Calculated properties

Q: What does r²SCAN give for C-site S at the C core of the 90° Lomer dislocation in cubic SiC [F4̄3m] (Burgers vector 1/2⟨110⟩, line along ⟨110⟩, glide plane (001), core structure: 5/7 ring, one defect per 12.3 Å of line) (remark: the crystal between the cell's cores is strongly sheared)?
A: The distance from S to its nearest atom (in the bulk, charge +2) is 2.18 Å and the Löwdin charge of S (in the bulk, charge +2) is 0.02 e.

Q: What does PBEsol give for Al diffusion along the Σ5 (001) twist GB in fcc Rh (remark: the same calculation in r2SCAN missed its lab check)?
A: The activation energy including any defect formation (along [310]) is 1.89 eV, the activation energy including any defect formation (along [-130]) is 1.91 eV, the activation energy in the easiest direction minus the bulk's is -1.92 eV and the activation energy in the easiest direction minus the bulk's, plus the segregation energy is -2.11 eV.

Q: What does PBEsol give for atomic Si_ads on the (0001) face of hexagonal Ru [P6₃/mmc] (unreconstructed vicinal (011̄9) surface with alternating A and B steps, mean terrace width 10.5 Å, Si in an hcp site at the close-packed B step (triangular microfacet), bound to 1 step-edge and 2 terrace Ru atoms, one Si per 8.1 Å of step length) (remark: not checked against measurements; on a coarse k-mesh; may be a saddle)?
A: The energy above its best site at the step is 0.99 eV.

Task: estimate the r2SCAN-D4//ωB97X-D3(BJ) result for the homogeneous gas reaction RuOF₄ + HF → Ru(OH)F₅ (addition route) (remark: not checked against measurements; spin-contaminated).
Answer: activation enthalpy at 298 K (from separated reactants, triplet path) 83.3 kJ/mol

Task: estimate the CCSD(T)//ωB97X-D3(BJ) result for the gas-phase dissociation HiPr-fmd → iPr-fmd + H (parent molecule: N,N'-diisopropylformamidine) (remark: not checked against measurements).
Answer: bond dissociation energy at 0 K 4.08 eV

Task: estimate the harmonic transition-state theory on r2SCAN+rVV10//rev-vdW-DF2 result for the F-transfer step from adsorbed SiF₂(CH₃)₂ to the Pt(111) surface, SiF₂(CH₃)₂* → SiF(CH₃)₂* + F* (remark: the same calculation in rev-vdW-DF2 missed its lab check on barriers).
Answer: log10 of the forward rate constant in s⁻¹ (200 °C) -0.2, log10 of the forward rate constant in s⁻¹ (300 °C) 2.0, log10 of the forward rate constant in s⁻¹ (400 °C) 3.5, log10 of the backward rate constant in s⁻¹ (300 °C, per site at unit coverages) 11.2 and log10 of the reaction probability per collision from the gas (300 °C) -9.2

Q: What does LAK on r2SCAN geometries give for an O atom (bonded to 2 In, 1 Ga and 1 Zn; 2.57 Å from the defect) at an O vacancy (charge +2; the missing O was bonded to 3 In; nearest metals In at 2.1 Å, In at 2.2 Å, In at 2.4 Å, Ga at 3.2 Å and In at 3.3 Å) in amorphous form of InGaZnO₄ (remark: such values missed their lab check; a learned potential made the glass)?
A: The quadrupole coupling C_Q of ¹⁷O is -3.39 MHz.

Q: What does harmonic transition-state theory on optB88-vdW//rev-vdW-DF2 give for the reaction Ti(CH3CH(CH3)O)* → Ti(CH3C(CH3)O)* + H* on Si/Ti-terminated Ti5Si3(0001) (remark: the same calculation in rev-vdW-DF2 missed its lab check on barriers; the program warned about an electronic state)?
A: The log10 of the forward rate constant in s⁻¹ (200 °C) is 10.0, the log10 of the forward rate constant in s⁻¹ (300 °C) is 10.5, the log10 of the forward rate constant in s⁻¹ (400 °C) is 10.8 and the log10 of the backward rate constant in s⁻¹ (300 °C, per site at unit coverages) is 1.5.

Task: estimate the r2SCAN ΔSCF on r2SCAN+rVV10 geometries result for an O atom (in ClHOTi; bonded to H and Ti; accepting an H bond from O, donating an H bond to O) of the adsorbed product of the step (O)2TiCl2* + H2O → (O)2TiCl(OH)* + HCl (earlier: TiCl4 binds at O-H and loses Cl as HCl, then the grafted group loses Cl as HCl to another O-H) on hydroxylated anatase TiO₂ (001) facet with 4.7 singly coordinated OH groups per nm² (surface concentration Γ = 0.78 nm⁻²) (remark: its lab check passed, but had no case like this; the real surface's full reconstruction is left out; the product may have lower forms).
Answer: core-level O 1s binding energy (from the vacuum level of the adsorbate-free surface, calibrated to one measured line) 536.85 eV, core-level O 1s binding-energy shift (relative to the substrate's own line) 1.20 eV, initial-state part of the O 1s shift (relative to the substrate's own line) -0.11 eV and final-state (screening) part of the O 1s shift (relative to the substrate's own line) 1.31 eV

Task: estimate the r²SCAN result for an O atom (bonded to 1 In and 2 Ga; 2.44 Å from the defect) at interstitial H (charge -1; as a hydroxyl; nearest metals Ga at 2.3 Å, Ga at 2.5 Å, Ga at 2.5 Å, Ga at 2.6 Å and Ga at 2.7 Å) in amorphous mixed oxide of indium, gallium and zinc in the atomic proportions 1:4:1 (remark: such values missed their lab check; a learned potential made the glass; it may ionize in a larger cell; metals trap two of the electrons, and in HSE06 such forms are almost never as stable as charge +1).
Answer: quadrupole coupling C_Q of ¹⁷O 5.05 MHz and field-gradient asymmetry η 0.44

Q: What does rev-vdW-DF2//r2SCAN+rVV10 give for the reaction SiH2CH3* + H* → SiH2* + CH4(g) (elimination from an adsorbed fragment; the group's CH3 leaves with the other site's H) at two bonded surface atoms (Ge-SiH2CH3 and Ge-H) on otherwise H-saturated Ge(110) (surface supercell of 1.36 nm²) (remark: not checked against measurements; other bonds change too)?
A: The reverse barrier (from the adsorbed products) is 1.48 eV.

Q: What does harmonic transition-state theory on rev-vdW-DF2 give for the H-transfer step from adsorbed PH₂ to the Cu(111) surface, PH₂* → PH* + H* (remark: this method missed its lab check on barriers)?
A: The log10 of the forward rate constant in s⁻¹ (200 °C) is 8.0, the log10 of the forward rate constant in s⁻¹ (300 °C) is 8.8, the log10 of the forward rate constant in s⁻¹ (400 °C) is 9.4 and the log10 of the backward rate constant in s⁻¹ (300 °C, per site at unit coverages) is 8.2.